DFT results

- interstitial N2 molecule in amorphous In-Ga-Zn oxide (In:Ga:Zn = 10:1:1), charge 0, as an N2 molecule, with N bonded to Zn at 2.47 Å, and N bonded to In at 2.63 Å: r2SCAN (remark: a learned potential made the glass) d(N–N) 1.093 Å, highest harmonic wavenumber of the defect with the host atoms frozen 2393 cm-1, average Bader charge of those N atoms -0.04 e
- an interstitial N2 molecule in amorphous Ga-Zn oxide (Ga:Zn = 1:2), charge 0, as an N2 molecule, with N bonded to no metal, and N bonded to no metal: r2SCAN (remark: a learned potential made the glass) d(N–N) 1.094 Å, highest harmonic wavenumber of the defect with the host atoms frozen 2403 cm-1, average Bader charge of those N atoms -0.02 e
- molecule of N2 occupying an interstice of a low-density amorphous InGaZnO4 network (mass density 5.24 g/cm³), charge 0, as an N2 molecule, with N bonded to no metal, and N bonded to Zn at 2.41 Å: r2SCAN (remark: a learned potential made the glass) d(N–N) 1.093 Å, highest harmonic wavenumber of the defect with the host atoms frozen 2418 cm-1, average Bader charge of those N atoms 0.00 e